ordered MgMnSn0.25Si0.5Ge0.25 (space group I4mm) by DFT-HSE06 => net magnetic moment μ 1.38 μB per atom
CsNaMoCl6 (space group P312), (0001) biaxial strain, ε = +2.4% by TASK => net magnetic moment μ 0.22 μB per atom
Sr2Fe2OS2H2 (space group I4/mmm), same cell size and shape as Sr2Fe2OS2F2 by PBEsol+SOC => net magnetic moment μ 0.87 μB per atom
CrAu8 (space group I4/mmm) by AM05 => net magnetic moment μ 0.48 μB per atom
MnNi2Ga (space group P4/mmm) by r2SCAN-L => net magnetic moment μ 1.14 μB per atom [experiment: MnNi2Ga (L21, Fm-3m): saturation moment per atom 1.04 μB (spontaneous magnetisation at 4.2 or 5 K)]
TiN (space group P-6m2) by AM05+SOC => net magnetic moment μ 0.21 μB per atom
HfMn2O6 (space group P-31m) by LDA (VWN) (remark: not the ground state) => net magnetic moment μ 0.67 μB per atom
NaLi2MoF6 (space group R-3), +1.5% uniaxial strain along [0001] by TASK => net magnetic moment μ 0.30 μB per atom